DFT results

Q: What does r2SCAN+rVV10 give for the etch step *Y + *OH + HF(g) + H2O(g) → *Y-F + H2O(g) + H2O(g) (HF turning OH into H2O, with H2O as the proton's relay) on hydroxylated bixbyite Y2O3(111), with 3.1 bridging OH per nm² (1.94 nm² cell)?
A: The length of the longest of 3 scissile O-Y bonds in the transition-state geometry is 2.97 Å and the lower bound on the imaginary frequency of the transition state is 104 cm-1.